First-principles data

the rubidium silver fluoride RbAgF₃ (Pm3̄m) was studied in r2SCAN, where its ρ_calc equals 5.05 g/cm^3, its energy above the lowest-energy combination of other phases equals -31 meV atom⁻¹, its atomisation energy per atom equals 3.30 eV per atom and its D(EF) equals 0.28 per eV per atom.
Within r2SCAN+rVV10, Ag₂CuPO₄ (P1̄) is found to have a ρ_calc of 6.23 g/cm^3, an energy above the lowest-energy combination of other phases of 63 meV atom⁻¹ and an atomisation energy per atom of 4.46 eV per atom.
FeCoIrPt intermetallic (P4mm) was studied in r2SCAN, where its ρ_calc equals 15.67 g/cm^3, its energy above the lowest-energy combination of other phases equals 71 meV atom⁻¹, its atomisation energy per atom equals 5.68 eV per atom and its D(EF) equals 0.68 per eV per atom.
Ba2Sb (P21/c) was studied in r2SCAN+rVV10, where its ρ_calc equals 4.55 g/cm^3 and its atomisation energy per atom equals 3.49 eV per atom. When Ba2Sb (La2Sb type, I4/mmm) is measured, the density is 5.23 g/cm³ (X-ray diffraction).
the thallium iron iodide Tl₃FeI₅ (P2₁/m) was studied in r2SCAN+U+rVV10, where its ρ_calc equals 6.51 g/cm^3.
the lanthanum magnesium titanium nitride LaMgTiN₃ (Cc) was studied in r2SCAN, where its ρ_calc equals 5.44 g/cm^3, its energy above the lowest-energy combination of other phases equals 8 meV atom⁻¹ and its atomisation energy per atom equals 5.66 eV per atom.
Within r2SCAN, YSi2N3 (Pnna) is found to have a ρ_calc of 4.04 g/cm^3, an energy above the lowest-energy combination of other phases of 77 meV atom⁻¹ and an atomisation energy per atom of 6.01 eV per atom.
the strontium silver arsenide SrAgAs (P6₃/mmc) was studied in r2SCAN+rVV10, where its ρ_calc equals 6.12 g/cm^3, its energy above the lowest-energy combination of other phases equals -58 meV atom⁻¹ and its atomisation energy per atom equals 3.65 eV per atom.